Rh (Fm-3m), large monolayer island on the (111) surface, unreconstructed, Wulff shape at 0 K from the A step (close-packed, with a square microfacet), the B step (close-packed, with a triangular microfacet) and the open step along [11-2] by LDA on rescaled PBEsol geometries (remark: the same calculation in r2SCAN+rVV10 missed its lab check) -> total length of open steps running along [11-2], normalised to the island perimeter 0.0 %
Si₀.₅Ge₀.₅(100) with every Si–Ge dimer saturated by OH (on Si) and H (on Ge), adjacent dimers in a row oppositely oriented, F atom (in F4S, which has no bond to the surface; bonded to S; one of 2 alike) of reacted SF6 (split into F4S (with no bond to the surface) and 2 × F (on Si)), coverage = 0.82/nm2 by HSE06 ΔSCF on r2SCAN+rVV10 geometries (remark: its lab check passed, but had no case like this; one random arrangement of the alloy; other products may be lower; less sure, as electrons probably drifted into a level that the hole pulls down) -> binding energy Eb of the fluorine 1s level with respect to the vacuum level of the surface without adsorbates (calibrated to one measured line) 692.86 eV
amorphous InGaZnO_x (In/Ga/Zn molar ratio 10/1/1), O atom (bonded to 2 In and 1 Ga; 3.17 Å from the defect) at interstitial H (charge -1; as a hydroxyl; nearest metals In at 2.5 Å, In at 2.7 Å, In at 2.8 Å, Ga at 2.8 Å and Ga at 2.9 Å) by HSE06 on r2SCAN geometries (remark: such values missed their lab check; a learned potential made the glass; it may ionize in a larger cell; metals trap two of the electrons, and in HSE06 such forms are almost never as stable as charge +1) -> C_Q(¹⁷O) -4.45 MHz
amorphous Ga-Zn-O with Ga:Zn = 1:1, Ga atom (bonded to 5 O; 2.45 Å from the defect) at an O vacancy holding two H (charge +2; as one H on metal and a hydroxyl; the missing O was bonded to 2 Ga and 1 Zn; nearest metals Ga at 1.7 Å, Ga at 1.9 Å, Zn at 2.3 Å, Zn at 2.7 Å and Ga at 3.4 Å) by DFT-r2SCAN (remark: not checked against measurements; a learned potential made the glass; without the cell's charged background, about 0.2 eV higher per unit of positive charge; with the core hole its sign may differ) -> initial-state chemical shift of the Ga 1s binding energy from its mean in the defect-free film 0.13 eV, initial-state Ga 1s core-level binding energy shift relative to the same atom in the defect-free structure 0.42 eV
a shorted capacitor of wurtzite ZnO (0001) between Ta(110) electrodes, 8 cation planes thick, bcc Ta strained to fit the film, single domain by PBEsol on r2SCAN+rVV10 geometries (remark: the same calculation in r2SCAN+rVV10 missed its lab check; an electrode reconstructed; an interface reacted; a band edge is near the Fermi level in r2SCAN+rVV10, so carriers may spill into the film; includes any change in the interface's bonding) -> ΔφBn on switching P from pointing toward the electrode to pointing away from it -0.53 eV
pristine Ni(111), ordered monolayer of the alkyne C14H26 (R-C≡CH → RCC* + ½ H2, R = dodecyl), 3.85 molecules/nm², 1 per cell by optB88-vdW on rev-vdW-DF2 geometries (remark: not checked against measurements; noisy by about 0.05 eV) -> substrate work function before coating 5.39 eV
GaN(0001), with NH2 on three in four of the top Ga atoms and NH3 on the rest, after adsorbing 1.9 HF per nm², 1.05 nm² cell by r2SCAN+rVV10 (remark: the polar slab has an unscreened field) -> ΔE_vac vs. the unmodified surface (referenced to the potential deep in the slab) -0.27 eV
reaction Mo(CH2CHCH2)Cp(CO)2* → Mo(CH2CHCH2)Cp(CO)* + CO* on Mo(111) by r2SCAN+rVV10//rev-vdW-DF2 (remark: the same calculation in rev-vdW-DF2 missed its lab check) -> barrier height from the adsorbed reactant to the transition state 0.46 eV, energy of the activated complex relative to the reactant in the gas phase -5.04 eV
aqueous-phase scission of the tantalum–oxygen bond in TaO(OH)₂-OTaO(OH)₂ (a molecular model for Ta₂O₅) by the HF₂⁻ ion, 3 additional explicit water molecules, 1 M etchant, pathway in which the metal first binds the incoming group by ωB97M-V/C-PCM//B3LYP-D4 (remark: this method missed its lab check; includes the metal's uptake of water; the metal may hold too few waters; forms with a further bridge, which can be much lower, were left out) -> G_rel of the reactant complex (RC) at 25 °C, with the infinitely separated reactants set to zero -117.4 kJ/mol, ΔG at 25 °C from the separated reactants to the first transition state (Ta–F bond formation with hydrogen transfer) -96.4 kJ/mol, Gibbs energy ΔG of transition state 2 (transfer of hydrogen) relative to the infinitely separated reactants at 25 °C -155.1 kJ/mol, second-intermediate free energy referenced to the free reactants (bond not yet broken, entering group other than water bonded to the metal, 25 °C) -171.2 kJ/mol, ΔG‡ for Ta-F bond formation via TS3 measured from the separated reactants at 25 °C -145.1 kJ/mol
lone Ta adatom at a square-microfaceted A step on Au(111) by DFT-PBEsol (remark: the same calculation in r2SCAN+rVV10 missed its lab check on metal adatoms; the adatom is metastable, as it's lower once it enters or rearranges the surface) -> adsorption energy at the step foot, relative to the free atom (negative = bound) -6.637 eV
oxygen interstitial close to the amorphous Al₂O₃/amorphous InGaZnO₄ interface, within amorphous InGaZnO₄, 4.4 Å off interface 1, attached to 2 O in charge state q = +2, to 2 Ga and 1 Zn in charge state q = -2 by DFT-r2SCAN (remark: one site in one model; one charge is only metastable; the glass itself may hold the carrier; the defect moves or rebonds away from this site; its depth differs with its charge; the same calculation in HSE06 missed its lab check) -> Fermi level above the amorphous InGaZnO₄ VBM at which charge states +1 and 0 have equal formation energy -0.07 eV
(101)-oriented ZnF₂ surface, reaction Zn(CH3)2* → Zn vacancy + Zn(CH3)2(g) at a top Zn atom (originally bonded to 5 F), A = 1.32 nm² per surface cell by ωB97M-V//r2SCAN+rVV10 (remark: not checked against measurements; a state may be metastable) -> etch product desorption energy 1.07 eV